Crystal  Space group  System  Functional  Remark  Electron effective mass [electron masses]  experimental value
SnSiO4  P2  -0.75% uniaxial strain along [010]  DFT (PBE)  -  0.51  -
SrPbSnTiO6  I-4  +1.5% biaxial strain in the (100) plane  r2SCAN meta-GGA  doubtful  0.64  -
AgCuO  Cmcm  -1.5% biaxial strain in the (100) plane  DFT (PBEsol)  -  4.87  -
Cs2TaNbO6  Pmm2  -2.4% biaxial strain in the (001) plane  WC  -  0.50  -
CsF  -  isolated sheet  DFT (PBEsol)  -  0.82  -
ZnTe2O5  Pbcn  -  DFT (PBEsol)  doubtful  1.30  -
6H-SiC  P6_3mc  -  DFT (PBEsol)  doubtful: the k-points may have missed a band edge, or a crossing of bands  0.49  electron mass 0.69 m_e (6H)
BaTiO3  I4/m  +2% biaxial strain in the (001) plane, other dimensions held  DFT (PBE)  doubtful  3.37  unstrained BaTiO3 (P4mm): electron mass 6.5 m_e
Mg2Zn4S5Se  P3m1  -  DFT (PBE)  -  0.18  -
W3MoO12  Cm  +2.4% uniaxial strain along [100], other dimensions held  DFT (PBEsol)  doubtful  0.43  -
InAl2GaS6  R3  -  DFT-LDA  -  0.16  -
Ruddlesden-Popper Sr2TiO4  I4/mmm  +1% biaxial strain in the (110) plane  PW91  doubtful  0.62  -